Computed values

a-InGaZnO4, H atom (neighbours Ga at 1.56 Å (which has 3 O); nearest O at 2.45 and 2.49 Å) at an O vacancy holding two H (charge +1; as one H on metal and a hydroxyl; the missing O was bonded to 1 In and 2 Ga; nearest metals Ga at 2.0 Å, Ga at 2.2 Å, In at 2.3 Å, Zn at 2.9 Å and Zn at 3.0 Å) by DFT (r2SCAN) (remark: not checked against measurements; a learned potential made the glass; it may ionize in a larger cell; this form is never the stable one in HSE06) -> A_iso(¹H) 32.8 MHz, A_min(¹H) (hyperfine principal value of smallest magnitude) 28.9 MHz, ¹H hyperfine interaction along the principal axis of second-strongest coupling 29.9 MHz, largest-magnitude principal value of the ¹H hyperfine tensor 39.5 MHz
In-Ga-Zn oxide (amorphous, 1:3:6 metal atomic ratio), H atom (neighbours In at 1.78 Å (which has 4 O), Zn at 1.89 Å (3 O); nearest O at 2.44 and 2.50 Å) at an O vacancy holding one H (charge 0; as H on metal; the missing O was bonded to 2 In, 1 Ga and 1 Zn; nearest metals In at 1.9 Å, Zn at 2.0 Å, Ga at 2.6 Å, In at 2.6 Å and Zn at 3.0 Å) by DFT (r2SCAN) (remark: not checked against measurements; a learned potential made the glass; this form is never the stable one in HSE06) -> A_iso(¹H) 17.4 MHz, A_min(¹H) (hyperfine principal value of smallest magnitude) 16.3 MHz, ¹H hyperfine interaction along the principal axis of second-strongest coupling 16.8 MHz, largest-magnitude principal value of the ¹H hyperfine tensor 19.1 MHz
In-Ga-Zn oxide (amorphous, 2:3:1 metal atomic ratio), H atom (neighbours Ga at 1.54 Å (which has 3 O); nearest O at 2.24 and 2.62 Å) at an O vacancy holding one H (charge 0; as H on metal; the missing O was bonded to 2 Ga and 1 Zn; nearest metals Zn at 2.1 Å, In at 2.1 Å, In at 2.5 Å, Ga at 3.2 Å and Ga at 3.6 Å) by HSE06 on r2SCAN geometries (remark: not checked against measurements; a learned potential made the glass; this form is never the stable one in HSE06) -> A_iso(¹H) 5.1 MHz, A_min(¹H) (hyperfine principal value of smallest magnitude) 3.6 MHz, ¹H hyperfine interaction along the principal axis of second-strongest coupling 3.9 MHz, largest-magnitude principal value of the ¹H hyperfine tensor 7.9 MHz
amorphous gallium zinc oxide with an atomic Ga:Zn ratio of 1:2, H atom (neighbours Zn at 1.73 Å (which has 4 O), Zn at 1.92 Å (4 O); nearest O at 2.49 and 2.51 Å) with the most spin in its sphere at interstitial H (charge 0; as H on metal; nearest metals Zn at 1.7 Å, Zn at 1.9 Å, Zn at 2.9 Å, Zn at 3.0 Å and Ga at 3.1 Å) by LAK on r2SCAN geometries (remark: a learned potential made the glass; this form is never the stable one in HSE06) -> A_iso(¹H) 651 MHz, A_min(¹H) (hyperfine principal value of smallest magnitude) 650 MHz, ¹H hyperfine interaction along the principal axis of second-strongest coupling 651 MHz, largest-magnitude principal value of the ¹H hyperfine tensor 652 MHz
amorphous gallium zinc oxide with an atomic Ga:Zn ratio of 5:1, H atom (neighbours Ga at 1.71 Å (which has 4 O), Ga at 1.84 Å (3 O); nearest O at 2.47 and 2.60 Å) at an O vacancy holding one H (charge 0; as H on metal; the missing O was bonded to 3 Ga; nearest metals Ga at 1.7 Å, Ga at 1.9 Å, Ga at 2.1 Å, Ga at 3.4 Å and Ga at 3.5 Å) by HSE06 on r2SCAN geometries (remark: not checked against measurements; a learned potential made the glass; it may ionize in a larger cell; this form is never the stable one in HSE06) -> A_iso(¹H) 147 MHz, A_min(¹H) (hyperfine principal value of smallest magnitude) 135 MHz, ¹H hyperfine interaction along the principal axis of second-strongest coupling 137 MHz, largest-magnitude principal value of the ¹H hyperfine tensor 171 MHz
amorphous indium zinc oxide with an atomic In:Zn ratio of 1:2, H atom (neighbours Zn at 1.82 Å (which has 3 O), In at 1.95 Å (4 O), In at 2.17 Å (5 O); nearest O at 2.73 and 2.76 Å) at an O vacancy holding two H (charge +1; as two H on metals; the missing O was bonded to 2 In and 2 Zn; nearest metals Zn at 1.9 Å, In at 2.1 Å, In at 2.3 Å, Zn at 3.0 Å and Zn at 3.4 Å) by DFT (r2SCAN) (remark: a learned potential made the glass; this form is never the stable one in HSE06) -> A_iso(¹H) 23 MHz, A_min(¹H) (hyperfine principal value of smallest magnitude) 20.1 MHz, ¹H hyperfine interaction along the principal axis of second-strongest coupling 21.0 MHz, largest-magnitude principal value of the ¹H hyperfine tensor 27.9 MHz
In-Ga-Zn oxide (amorphous, 2:1:1 metal atomic ratio), H atom (neighbours Zn at 1.80 Å (which has 4 O), Zn at 1.90 Å (4 O), In at 2.02 Å (5 O); nearest O at 2.21 and 2.33 Å) with the most spin in its sphere at interstitial H (charge 0; as H on metal; nearest metals Zn at 1.8 Å, Zn at 1.9 Å, In at 2.0 Å, Zn at 2.4 Å and Ga at 3.2 Å) by LAK on r2SCAN geometries (remark: a learned potential made the glass; this form is never the stable one in HSE06) -> A_iso(¹H) 741 MHz, A_min(¹H) (hyperfine principal value of smallest magnitude) 738 MHz, ¹H hyperfine interaction along the principal axis of second-strongest coupling 739 MHz, largest-magnitude principal value of the ¹H hyperfine tensor 745 MHz
amorphous Ga-Zn oxide (Ga:Zn = 2:1), H that isn't a hydroxyl's at interstitial H (charge 0; with a neutral H atom or a hole on O) by DFT (r2SCAN) (remark: a learned potential made the glass; such forms are almost never the stable ones; some sites aren't minima in HSE06) -> mean ¹H Fermi contact hyperfine coupling across 4 sites 811 MHz, min a_iso(¹H) over 4 sites 437 MHz, ¹H isotropic hyperfine parameter (upper end of the range over 4 sites) 968 MHz, variability (1 SD) of the Fermi contact term of the ¹H hyperfine interaction across 4 sites 251 MHz
a-Ga2O3, H atom (neighbours Ga at 1.61 Å (which has 3 O), Ga at 2.16 Å (3 O); nearest O at 2.60 and 2.69 Å) at an O vacancy holding one H (charge 0; as H on metal; the missing O was bonded to 3 Ga; nearest metals Ga at 1.8 Å, Ga at 1.9 Å, Ga at 2.1 Å, Ga at 3.1 Å and Ga at 3.3 Å) by DFT (r2SCAN) (remark: not checked against measurements; a learned potential made the glass; this form is never the stable one in HSE06) -> A_iso(¹H) 111 MHz, A_min(¹H) (hyperfine principal value of smallest magnitude) 98.0 MHz, ¹H hyperfine interaction along the principal axis of second-strongest coupling 100 MHz, largest-magnitude principal value of the ¹H hyperfine tensor 133 MHz
amorphous indium gallium oxide with an atomic In:Ga ratio of 1:5, H atom (neighbours Ga at 1.69 Å (which has 4 O), Ga at 1.82 Å (4 O); nearest O at 2.65 and 2.68 Å) at an O vacancy holding one H (charge 0; as H on metal; the missing O was bonded to 3 Ga; nearest metals Ga at 1.9 Å, Ga at 1.9 Å, Ga at 2.0 Å, Ga at 3.1 Å and Ga at 3.6 Å) by LAK on r2SCAN geometries (remark: not checked against measurements; a learned potential made the glass; this form is never the stable one in HSE06) -> A_iso(¹H) 83.9 MHz, A_min(¹H) (hyperfine principal value of smallest magnitude) 76.5 MHz, ¹H hyperfine interaction along the principal axis of second-strongest coupling 79.1 MHz, largest-magnitude principal value of the ¹H hyperfine tensor 96.0 MHz
In-Ga-Zn oxide (amorphous, 3:1:2 metal atomic ratio), H atom (neighbours Zn at 1.92 Å (which has 5 O), In at 1.97 Å (4 O); nearest O at 2.37 and 2.57 Å) with the most spin in its sphere at interstitial H (charge 0; as H on metal; nearest metals Zn at 1.9 Å, In at 2.0 Å, Ga at 2.6 Å, In at 2.9 Å and Zn at 3.0 Å) by DFT (r2SCAN) (remark: a learned potential made the glass; the structure isn't a minimum in HSE06; this form is never the stable one in HSE06) -> A_iso(¹H) 662 MHz, A_min(¹H) (hyperfine principal value of smallest magnitude) 659 MHz, ¹H hyperfine interaction along the principal axis of second-strongest coupling 660 MHz, largest-magnitude principal value of the ¹H hyperfine tensor 665 MHz
In-Ga-Zn oxide (amorphous, 1:3:2 metal atomic ratio), H atom (neighbours Zn at 1.71 Å (which has 4 O), Zn at 1.86 Å (3 O); nearest O at 2.41 and 2.43 Å) with the most spin in its sphere at interstitial H (charge 0; as H on metal; nearest metals Zn at 1.7 Å, Zn at 1.9 Å, Zn at 2.7 Å, In at 2.8 Å and Zn at 2.8 Å) by DFT (r2SCAN) (remark: a learned potential made the glass; this form is never the stable one in HSE06) -> A_iso(¹H) 801 MHz, A_min(¹H) (hyperfine principal value of smallest magnitude) 799 MHz, ¹H hyperfine interaction along the principal axis of second-strongest coupling 801 MHz, largest-magnitude principal value of the ¹H hyperfine tensor 803 MHz